First-principles data

HSE06 hybrid DFT gives Ni substituting for Al in Sr2AlNbO6 (Fm-3m) (1 in 4) (remark: doubtful: it includes the strain energy of another functional's geometry) an energy of substitution of 6.0 eV.

HSE06 hybrid DFT gives Ca-site Hf in ordered CaPd2Ge1.5Si0.5 (C222) (site fraction 1/6) (remark: doubtful) an energy of substitution of 1.1 eV.

MACE-MPA-0 (machine-learned potential) predicts that Pd-site Au in PdNi6 (I4/mmm) (site fraction 1/5) has an energy of substitution of 0.4 eV.

N12 gives Sb-site Ti in a sheet of Cu2Sb2S5 (site fraction 1/8) (remark: doubtful: it includes the strain energy of another functional's geometry) an energy of substitution of -3.4 eV.

r2SCAN+rVV10 predicts that Si-site Sn (site 1 of 3) in pentatantalum trisilicide (Fmmm) (site fraction 1/12) (remark: doubtful: it includes the strain energy of another functional's geometry) has an energy of substitution of 1.6 eV.

SOGGA gives Se-site Bi in ordered HgS0.5Se0.5 (I-42d) (site fraction 1/10) an energy of substitution of 1.6 eV.

DFT (PBEsol) gives Co-site Fe in ScCoIn5 (P4/mmm) (site fraction 1/4) an energy of substitution of 0.5 eV.

MACE-MPA-0 (machine-learned potential) gives P-site Si in chalcopyrite zinc tin phosphide (site fraction 1/16) an energy of substitution of 1.2 eV.

HSE06 hybrid DFT gives Br substituting for Ge (4-fold site) in Al6Ge5 (R-3c) (1 in 20) an energy of substitution of 1.6 eV.

rev-vdW-DF2 gives Pt-site Ga in Cr3Si-type V3Pt (site fraction 1/8) (remark: doubtful: it includes the strain energy of another functional's geometry) an energy of substitution of 0.7 eV.

rVV10 gives N-site C (3-fold site) in hexagonal ditungsten trinitride (site fraction 1/24) an energy of substitution of 2.1 eV.

GAM predicts that Ca-site Y in CaZr2TeO8 (Cmmm) (site fraction 1/4) (remark: doubtful: it includes the strain energy of another functional's geometry) has an energy of substitution of -0.8 eV.

SCAN+rVV10 gives Pd-site Pt in SrPdSi (P213) (site fraction 1/16) (remark: doubtful: it includes the strain energy of another functional's geometry) an energy of substitution of -1.0 eV.

HSE06 hybrid DFT predicts that Ta substituting for Hf in Hf2Pd9Sn (P4/mmm) (1 in 4) has an energy of substitution of 2.0 eV.

HSE06 hybrid DFT gives Ti-site W (5-fold site) in Ti4N3 (Cmmm) (site fraction 1/16) an energy of substitution of 3.1 eV.

HSE06 hybrid DFT predicts that As-site Si (site 1 of 2) in In8N3As5 (I-4m2) (site fraction 1/10) has an energy of substitution of 1.7 eV.

r2SCAN meta-GGA gives Pt-site Ni (next to 2 Ga and 10 Pt) in Pt8Ga (I4/mmm) (site fraction 1/24) an energy of substitution of -0.4 eV.

HSE06 hybrid DFT gives S-site P (next to 2 Hg and 4 Mg) in ordered Mg0.75Hg0.25S (Cmmm) (site fraction 1/16) (remark: doubtful: it includes the strain energy of another functional's geometry) an energy of substitution of 2.6 eV.

rVV10 gives S substituting for I (2-fold site) in PoI4 (P-1) (1 in 24) an energy of substitution of 1.5 eV.

PET-OMat-S (machine-learned potential) predicts that Sn-site Tl in Nb2FePtSn2 (Fdd2) (site fraction 1/8) has an energy of substitution of 1.5 eV.

r2SCAN meta-GGA gives Al-site Cd (3-fold site) in Hf2Al2Si2C5 (R3m) (site fraction 1/8) (remark: doubtful) an energy of substitution of 4.1 eV.

r2SCAN meta-GGA gives F-site O (2-fold site) in Zn2SiF8 (C2/m) (site fraction 1/24) (remark: doubtful: it includes the strain energy of another functional's geometry) an energy of substitution of 3.6 eV.

HSE06 hybrid DFT predicts that Pd substituting for Pt in SrPtZn (Pnma) (1 in 8) has an energy of substitution of 0.4 eV.

r2SCAN+D3(BJ)-ATM gives Br substituting for S (site 3 of 5) in MgZn7S5Se3 (Cm) (1 in 10) an energy of substitution of 2.2 eV.

r2SCAN+SOC predicts that Ta-site W in TaCoSi (F-43m) (site fraction 1/8) has an energy of substitution of 1.9 eV.

r2SCAN meta-GGA predicts that N-site C in RhCo3N (Pm-3m) (site fraction 1/8) has an energy of substitution of 0.7 eV.

MACE-MPA-0 (machine-learned potential) gives Ga-site Zn (site 1 of 6) in InGa6P7 (R3m) (site fraction 1/18) an energy of substitution of 0.1 eV.

r2SCAN+SOC gives P substituting for Ge (site 4 of 4) in Sn5Ge7 (P-4m2) (1 in 14) (remark: doubtful: it includes the strain energy of another functional's geometry) an energy of substitution of 0.4 eV.

HSE06 hybrid DFT gives P-site O (site 3 of 3) in Al7N4P3 (Cm) (site fraction 1/6) (remark: doubtful: it includes the strain energy of another functional's geometry) an energy of substitution of -3.2 eV.

vdW-DF3-opt2 predicts that S-site Cl (next to 2 Hf and 1 Sn) in HfSnS4 (C2/m) (site fraction 1/24) has an energy of substitution of -1.3 eV.

MACE-MPA-0 (machine-learned potential) predicts that Si-site As (next to 2 C) in Si4C (I41/amd) (site fraction 1/40) has an energy of substitution of 1.0 eV.

HSE06 hybrid DFT predicts that Ga substituting for V in α-V2O5 (Pmmn) (1 in 8) (remark: doubtful: it relaxed to a cell whose proportions differ from the given one's by over 8%) has an energy of substitution of 6.2 eV.